crystal, space group, system, functional, remark, result
zircon-type ZrSiO₄, -, "Va_Zr defect, charge +1, spin 1/2, about C1 symmetry, nucleus: O with 1 Si at 1.70 Å and 1 Zr at 2.38 Å, with the most spin", DD-PBE0 on HSE06 geometries, the state is in doubt, "¹⁷O Fermi contact term -41.2 MHz; axial component of the ¹⁷O hyperfine tensor, (A∥ − A_iso)/2 -132 MHz; e²qQ/h for ¹⁷O -15.0 MHz; Voronoi atomic spin population ρ 0.895 electrons"
"vacancy-compensated Gd-doped ZrO₂ (monoclinic, P21/c) with 12.5% Gd on cation sites and 3.12% vacancies on O sites", -, "stress-free, one quasi-random Zr28Gd4O62 cell", DFT-PBEsol, not checked against measurements; a more distorted form of the stress-free polar phase is lower, energy relative to the polar orthorhombic Pca2_1 phase -38.5 meV per formula unit
monoclinic HfO2(010) between TiN(001) electrodes with 7.5 more O per nm², -, Hf atom (bonded to 6 O at 1.96 to 2.23 Å; 3.0 Å into the monoclinic HfO2(010) from the electrode's outer plane) in a stack, r²SCAN ΔSCF, atoms' shifts narrowly missed their lab check; one small model of the interface; the oxide's binding energies are probably too high, Fermi-referenced Hf 4f binding energy of the solid minus the vacuum-referenced value for HfF₄ gas -8.92 eV
β-Ga2O3, C2/m, "Be on Ga's site next to interstitial H, charge +1, at a 4-fold site of Ga, C1 symmetry, atom: the defect's Be, with 4 O as neighbours", DFT-r2SCAN, a nearby empty level may soften the modes too much, Einstein frequency along the stiffest axis (all other atoms fixed) 728 cm⁻¹; second-highest vibrational wavenumber from the single-atom partial Hessian (all other atoms frozen) 564 cm⁻¹; lowest principal Einstein frequency of the atom with the rest of the lattice held fixed 470 cm⁻¹
Ru(C₆H₆) on Ru(0001), -, -, RPBE//rev-vdW-DF2, the same calculation in rev-vdW-DF2 missed its lab check, formation energy w.r.t. Ru(s) + CH₄(g) + H₂(g) 7.25 eV
La atom dissolved interstitially in amorphous SiO₂, -, "charge 0, mean over cells' lowest sites", r²SCAN+rVV10 on r²SCAN geometries, not checked against measurements; a learned potential made the glass, solution energy referenced to bulk La -0.12 eV; solution energy relative to a free La atom -4.33 eV
4H-silicon carbide, -, "Cᵢ-Hᵢ associate, 4H polytype, charge 0, Cs symmetry, atom: the defect's H, with 1 C as neighbours", DFT-r2SCAN, -, maximum eigenvalue of the atom's 3×3 on-site Hessian block (all other atoms frozen) 29.6 eV/Å²; self-force constant along the middle principal axis with the rest of the lattice frozen 7.43 eV/Å²; self-force constant along the softest principal axis with the rest of the lattice frozen 4.82 eV/Å²; harmonic ZPE(H) − ZPE(D) 96 meV
the gas-phase abstraction BCl3 + SiH3 → BCl2 + SiH3Cl, -, -, r²SCAN-D4//ωB97X-D3(BJ), the same calculation in ωB97M-V missed its lab check on activation energies; the saddle lies below the separated products, 298 K activation enthalpy for the doublet channel measured from the separated-reactant asymptote 32.3 kJ/mol
As(NH₂)₂⁺ + NH₂ dissociation channel of isolated As(NH₂)₃⁺, -, -, ωB97M-V//ωB97X-D3(BJ), not checked against measurements, E_diss at 0 K 1.20 eV
O at the coincidence interface of Rh(111) with Ta-terminated WC-type TaN(0001), -, "one solute atom per 1.00 nm², matched at 16:13 surface cells, rotated by 13.9°, TaN strained by 1.5% and 1.5%", DFT-r2SCAN, "this method missed its lab check; an idealized interface, with no sites tried inside the TaN; the host has moments that may be an artifact; the conductor would break within itself first", "solute-induced change in the work of separation per solute atom in the Rice-Wang model, solute on the TaN side after fracture (negative = embrittling) -3.07 eV; change in work of separation per unit area, solute on the TaN fracture surface -0.49 J/m²"
"aqueous conversion of [Cd(C2H4O7P2)(H2O)4]²⁻ (distorted octahedral, singlet, ligand bound by 2 phosphoryl O, protonated at alcohol O) to [Cd(C2H4O7P2)(H2O)3]²⁻ (trigonal bipyramidal, singlet, ligand bound by 2 phosphoryl O, protonated at alcohol O)", -, "balanced by liquid water; ligand, in any protonation state: 1-hydroxyethane-1,1-diphosphonate", PBE0-D3(BJ)/SMD//B3LYP-D4 with no outer waters, not checked against measurements, change in standard Gibbs free energy at 25 °C -0.4 kJ/mol
"OH-covered Cu₂O(100) (5.6 bridging OH per nm²), a model for native Cu oxide", -, "reaction Hf(NMe2)4 → Hf(NMe2)3* + NMe2* (Hf(NMe2)4 = tetrakis(dimethylamido)hafnium) at a full inhibitor layer of aniline (bound by aniline + OH* → C6H6N* + H2O; 4.2 per nm²), less one molecule per cell,, 1.43 nm² cell", HSE06-D3(BJ)//r²SCAN+rVV10, "not checked against measurements; a product has no bond to the surface, and might desorb; a surface atom is drawn up, over an unknown barrier", "reaction energy to the adsorbed products, relative to the separated reactants -0.11 eV"
clean tungsten (110) versus OH-terminated amorphous SiO₂ (4.1 OH/nm²), -, "initial uptake of isopropoxodimethylaluminium after the inhibitor aniline (100 Pa; a full layer wherever it stays), precursor at 10 Pa", transition-state theory on optB88-vdW//r²SCAN+rVV10 (no better than guessing on published processes), "r2SCAN+rVV10 missed its lab check on sticking probabilities; first steps on ideal surfaces, not a film's selectivity; one patch of a glass that a learned potential made; the limits are for a further step that takes 1 s or no time; the reference surface relaxed to a lower form; the slab has a lower form; this approach missed its lab check on selectivity; uptake on SiO2 may be too high; uptake on W(110) is rough", minimum log10 ratio of the uptake rate on W(110) to that on SiO₂ at 150 °C -1.5; minimum log10 ratio of the uptake rate on W(110) to that on SiO₂ at 250 °C -5.1; minimum log10 ratio of the uptake rate on W(110) to that on SiO₂ at 350 °C -7.4; upper limit of the log10 uptake-rate ratio W(110)/SiO₂ at 150 °C 0.0; upper limit of the log10 uptake-rate ratio W(110)/SiO₂ at 250 °C 0.0; upper limit of the log10 uptake-rate ratio W(110)/SiO₂ at 350 °C 0.0
aluminum nitride (AlN), -, "Va_N-Hᵢ associate, charge 0, atom: N with 4 Al at 1.89 to 1.92 Å, 3.0 Å from the defect", r²SCAN ΔSCF, such values missed their lab check, "EB(N 1s) − EB(N 1s, perfect crystal) 0.03 eV; initial-state term of ΔEB(N 1s) (defective minus perfect crystal) 0.20 eV; core-hole screening component of the nitrogen 1s XPS chemical shift vs. the defect-free crystal -0.17 eV"
gas-phase dissociative ionization e⁻ + AgCl(CNMe) → Ag(CNMe)⁺ + Cl + 2 e⁻, -, CNMe: methyl isocyanide, B2GP-PLYP-D3(BJ)//ωB97X-D3(BJ), not checked against measurements, thermochemical threshold Eth(0 K) 9.94 eV
gaseous NiI(NH2), -, name: amidoiodonickel, B2GP-PLYP-D3(BJ)//ωB97X-D3(BJ), "the singlet is spin-contaminated, so the true gap is probably about twice this", singlet energy relative to the triplet (without ZPE) 0.63 eV
transition state in the aqueous cleavage of the Ge-H bond of GeH2(GeH3)-H (a cluster model of germanium) by F⁻, -, "3 further explicit waters, etchant at 1 mol/L, direct path with no adduct; at this point: Ge-F forms, Ge-H breaks and H transfer", ωB97M-V/SMD//B3LYP-D4, -, Ge–H(leaving group) Wiberg bond index 0.22; intrinsic atomic orbital (IAO) charge on the Ge center 0.65 e; intrinsic atomic orbital (IAO) charge of the departing hydrogen -0.24 e; WBI of the forming Ge–F bond 0.46
"fluorinated wurtzite ZnO(10-10), with 11.9 F per nm²", -, "ligand transfer F* + SiHCl(CH3)2 → H* + SiFCl(CH3)2, which hands H to a top Zn atom (originally bonded to 4 F and 1 O), 1.34 nm² cell", HSE06-D3(BJ)//r²SCAN+rVV10, "not checked against measurements; other bonds change too; the surface is metastable, as it has a lower form", "overall reaction energy, separated reactants to separated products -0.04 eV; reaction energy before product desorption, relative to the separated reactants -0.86 eV; energy of the desorbed gaseous product relative to its adsorbed state 0.83 eV"
gas-phase reaction [AlCl2(OMe)]2 → 2 AlCl2(OMe), -, -, r²SCAN-D4//PBE0-D3(BJ), not checked against measurements, ΔH_diss at 298 K 287.7 kJ/mol
gaseous Nb(O)H2, -, name: dihydridooxoniobium, ωB97M-V//ωB97X-D3(BJ), not checked against measurements; a ground state's spin is unsure, adiabatic IP (cation undergoes rearrangement) 7.85 eV
amorphous Si3N4 with 4.3 NH2 and 4.3 NH per nm², -, "Mo(CO)6 adsorbed on a full inhibitor layer of benzenethiol (bound by PhSH + NH2* → C6H5S* + NH3; 3.4 per nm²), less one molecule per cell,, 1.16 nm² cell", transition-state theory on HSE06-D3(BJ)//r²SCAN+rVV10, not checked against measurements; one patch of a glass that a learned potential made; the slab has a lower form; with estimated vibrations, "kB T² d ln k_des/dT for molecular desorption at 250 °C 0.45 eV; 150 °C rate constant for desorption as the intact molecule, as log10(k/s⁻¹) 11.1; 250 °C rate constant for desorption as the intact molecule, as log10(k/s⁻¹) 12.1; 350 °C rate constant for desorption as the intact molecule, as log10(k/s⁻¹) 12.8"
amorphous HfO2 with 6.7 OH per nm², -, "reaction O-H* + ZrCp(NMe2)3 → O-Zr(C5H5)(NMe2)2* + HNMe2 (ZrCp(NMe2)3 = (cyclopentadienyl)tris(dimethylamido)zirconium), 1.19 nm² cell, gas at 10 Pa", transition-state theory on rev-vdW-DF2//r²SCAN+rVV10, this method missed its lab check on sticking probabilities; an upper limit; no saddle was found; one patch of a glass that a learned potential made, log10 of the reaction probability per surface collision at 250 °C 0.0
Si-terminated NbSi₂(101̄2) slab with As substituted at one Si site 0.4 Å below the surface, -, -, RPBE on rescaled rev-vdW-DF2 geometries, the same calculation in rev-vdW-DF2 missed its lab check on pure metals, "formation energy of substitutional As at the Si site relative to AsH₃(g) − 3/2 H₂(g) and Si(s) -1.19 eV; impurity segregation energy, E(this site) − E(same site type 4.1 Å deep) -1.18 eV"
silicon (Si), Fd3̄m, "silicon vacancy at the 90° Shockley partial dislocation core, Burgers vector 1/6⟨112⟩, line along ⟨110⟩, glide plane (111), core structure: glide set, with the double-period reconstruction, one defect per 15.4 Å of line", HSE06 on r²SCAN geometries, not checked against measurements, "thermodynamically stable defect charge state at the core, midgap Fermi level 0.00 e; equilibrium charge state q in the bulk for EF = E_VBM + Eg/2 0.00 e; +2/+1 charge-state transition energy in the bulk crystal, away from the dislocation, referenced to the bulk valence band edge 0.08 eV; +1/0 charge-state transition energy in the bulk crystal, away from the dislocation, referenced to the bulk valence band edge 0.12 eV; 0/-1 charge-state transition energy in the bulk crystal, away from the dislocation, referenced to the bulk valence band edge 0.79 eV; -1/-2 charge-state transition energy in the bulk crystal, away from the dislocation, referenced to the bulk valence band edge 0.94 eV"